Task: estimate the r2SCAN + spin-orbit coupling result for tetragonal NbCo2Pd (P4/mmm, no. 123).
Answer: MAE per unit volume -0.38 MJ/m³ and E_MCA -0.063 meV per magnetic atom

Task: estimate the r2SCAN + spin-orbit coupling result for tetragonal Mn2Co5GeB2 (P4/mbm, no. 127).
Answer: MAE per unit volume 0.88 MJ/m³, E_MCA 0.080 meV per magnetic atom, anisotropy field 1.9 T, magnetic hardness parameter 0.91 and upper limit of the energy product 264 kJ/m³